{"compound": "cubic PtBi2", "system": "neutral bismuth self-interstitial (Bi_i), 24-atom cell, Bi-rich", "method": "r²SCAN", "remark": "doubtful: it includes the strain energy of another functional's geometry", "formation energy E_f [eV]": 4.15}
{"compound": "Ta2CrSi6(001) surface", "space_group": "C222, no. 21", "system": "12.9 Å film", "method": "GGA-PBE", "remark": "doubtful", "calculated band gap [eV]": 0.00}
{"compound": "ordered Cd0.4Zn0.6S0.8Se0.2", "space_group": "R3m, no. 160", "method": "Stillinger-Weber (force field)", "bulk modulus [GPa]": 76}
{"compound": "SnS2", "space_group": "I-42d, no. 122", "method": "GGA-PBEsol", "cell length a [Å]": 5.744, "c [Å]": 10.02, "density ρ [g cm⁻³]": 3.675, "average nearest-neighbour interatomic distance [Å]": 2.411, "minimum nearest-neighbour distance [Å]": 2.411, "expt.": "SnS2 (P-3m1): density = 4.5 g/cm³ (288 to 298 K)"}
{"compound": "Re3Te2Se2Br", "space_group": "P-1, no. 2", "system": "2D sheet, 1 layer", "method": "HSE06@PBE", "ionization energy [eV]": 6.08}
{"compound": "InAl4GaN6", "space_group": "Pm, no. 6", "method": "GGA-PBE", "density ρ [g cm⁻³]": 4.476, "average nearest-neighbour interatomic distance [Å]": 1.924, "cell length a [Å]": 5.553, "cell parameter along the b axis [Å]": 3.201, "c [Å]": 7.859, "lattice parameter β (conventional cell) [°]": 90.10}
{"compound": "Ta2Nb2V2C5N", "space_group": "Pm", "method": "GGA-PBEsol", "atomic volume [Å3/atom]": 10.9}
{"compound": "Co2P", "space_group": "I4/mmm, no. 139", "system": "under +1.5% of biaxial strain in the (001) plane", "method": "r2SCAN+rVV10", "density of states within about 0.4 eV of the Fermi energy [states/eV per atom]": 0.535}